First-principles data

- orthorhombic Pt2Cu3Ag3 (Fmmm): DFT-PBEsol formation energy from the elements 0.01 eV/atom